First-principles data

compound, space group, lab value, functional, result
Bi₂GeTe₄, R3m, "Bi2GeTe4 (trigonal, R-3m): density 7.512 g/cm³ (X-ray density)", rev-vdW-DF2, calculated density 7.22 g/cm³
Li₃AlF₆, C2/m, -, DFT-r2SCAN, calculated density 2.71 g/cm³; energy relative to competing phases 63 meV/atom; E_coh 4.77 eV per atom
Li₃P₂, I4/mmm, -, DFT-r2SCAN, calculated density 1.75 g/cm³; energy relative to competing phases 102 meV/atom; E_coh 2.89 eV per atom; electronic density of states at the Fermi level N(EF) 0.22 per eV per atom
Zr₂NH, P3m1, -, DFT-r2SCAN, calculated density 6.54 g/cm³; energy relative to competing phases -49 meV/atom; E_coh 5.92 eV per atom; electronic density of states at the Fermi level N(EF) 0.20 per eV per atom
LiMgCd, I4mm, -, DFT-r2SCAN, calculated density 4.12 g/cm³; energy relative to competing phases 29 meV/atom; E_coh 1.63 eV per atom; electronic density of states at the Fermi level N(EF) 0.29 per eV per atom
YCrS₃, Pnma, -, DFT-r2SCAN, calculated density 4.33 g/cm³; energy relative to competing phases 33 meV/atom; E_coh 4.98 eV per atom
KPbF₃, R3c, -, DFT-r2SCAN, calculated density 5.24 g/cm³; energy relative to competing phases 7 meV/atom; E_coh 3.96 eV per atom
AlGeS₃, P-31m, -, r2SCAN+D4, calculated density 3.19 g/cm³; energy relative to competing phases 58 meV/atom
AgSrO₂, P4/mmm, -, r2SCAN+rVV10, calculated density 6.47 g/cm³; energy relative to competing phases -10 meV/atom; E_coh 4.42 eV per atom; electronic density of states at the Fermi level N(EF) 0.15 per eV per atom
TcP, P-6m2, -, DFT-PBEsol, calculated density 7.78 g/cm³; electronic density of states at the Fermi level N(EF) 0.49 per eV per atom
YbTh(PO₄)₂, Pc, -, DFT-r2SCAN, calculated density 6.77 g/cm³; energy relative to competing phases 2 meV/atom; E_coh 6.30 eV per atom
chalcopyrite LiInTe₂, -, density 4.87 g/cm³ (tetragonal), r2SCAN+rVV10, calculated density 4.79 g/cm³; energy relative to competing phases -31 meV/atom; E_coh 3.07 eV per atom
SrPdIn, Pnma, -, DFT-r2SCAN, calculated density 6.86 g/cm³; energy relative to competing phases -16 meV/atom; E_coh 3.49 eV per atom; electronic density of states at the Fermi level N(EF) 0.49 per eV per atom
CsIrH₃, P6₃/mmc, -, DFT-r2SCAN, calculated density 6.17 g/cm³; energy relative to competing phases 152 meV/atom; E_coh 3.18 eV per atom; electronic density of states at the Fermi level N(EF) 0.18 per eV per atom
BaGa₂Al₂, I4/mmm, -, DFT-r2SCAN, calculated density 4.89 g/cm³; energy relative to competing phases -21 meV/atom; E_coh 3.42 eV per atom; electronic density of states at the Fermi level N(EF) 0.25 per eV per atom
HfIr, Cmcm, -, DFT-r2SCAN, calculated density 17.33 g/cm³; E_coh 7.74 eV per atom; electronic density of states at the Fermi level N(EF) 0.507 per eV per atom
CaCoSi, P4/nmm, -, r2SCAN+rVV10, calculated density 3.75 g/cm³; energy relative to competing phases 19 meV/atom; E_coh 4.48 eV per atom; electronic density of states at the Fermi level N(EF) 0.48 per eV per atom
PdHgCd₂, I4/mmm, -, DFT-r2SCAN, calculated density 11.70 g/cm³; energy relative to competing phases 69 meV/atom; E_coh 1.86 eV per atom; electronic density of states at the Fermi level N(EF) 0.30 per eV per atom
Na6BiTeF, Cmcm, -, DFT-r2SCAN, calculated density 3.80 g/cm³; E_coh 2.54 eV per atom
Y₂WO₆, P2₁2₁2₁, Y2WO6 (P21/m): density 6630 kg/m³, DFT-r2SCAN, calculated density 6.51 g/cm³; energy relative to competing phases 25 meV/atom; E_coh 6.99 eV per atom
BaSn₃, Pm-3m, -, DFT-r2SCAN, calculated density 6.68 g/cm³; E_coh 3.31 eV per atom; electronic density of states at the Fermi level N(EF) 0.251 per eV per atom
Zn₂SnGeN₄, Pc, -, DFT-r2SCAN, calculated density 6.34 g/cm³; energy relative to competing phases 5 meV/atom; E_coh 3.86 eV per atom
Rb₂MgGeSe₄, C2, -, r2SCAN+rVV10, calculated density 3.82 g/cm³; energy relative to competing phases 14 meV/atom; E_coh 3.42 eV per atom
Ba(SeH)2, P212121, -, r2SCAN+rVV10, calculated density 3.91 g/cm³; energy relative to competing phases 25 meV/atom; E_coh 3.42 eV per atom